Formula  Case  Functional  Remark  Result
2H-WS2 (P63/mmc) with Ta on 4.17% of the W sites (7.7×10²⁰ cm⁻³)  bulk layered crystal, periodic array of neutral dopants, at the undoped r2SCAN+rVV10 lattice, site symmetry -6m2  r2SCAN+rVV10  not checked against measurements  mean NN distance dNN of Ta 2.441 Å; deviation of the tantalum position from the ideal site 0.00 Å; mean radius R1 of the replaced atom's first coordination shell in the dopant-free host 2.409 Å
a-InGaZnO (In:Ga:Zn = 5:1:3)  In atom (bonded to 6 O; 2.70 Å from the defect) at interstitial H (charge +1; as a hydroxyl; nearest metals Zn at 2.3 Å, In at 2.6 Å, In at 2.7 Å, In at 2.7 Å and Zn at 3.0 Å)  HSE06 on r2SCAN geometries  such values missed their lab check, which had only other elements; a learned potential made the glass  QCC C_Q for In-115 -115 MHz
gas-phase reaction InCl2(Me-amd) → InCl2 + Me-amd  Me-amd: N,N'-dimethylacetamidinato  ωB97M(2)//PBE0-D3(BJ)  not checked against measurements  BDE_298 353.4 kJ mol⁻¹
Ge_Mo in free-standing monolayer 2H-MoSe₂  -  r2SCAN+rVV10  a lower bound, as the guest's own compounds aren't counted; not checked against measurements  formation energy of the neutral defect under Mo-rich conditions, with μ_Ge referenced to diamond-structure Ge 4.50 eV; formation energy of the neutral defect under Se-rich conditions, with μ_Ge referenced to diamond-structure Ge 2.46 eV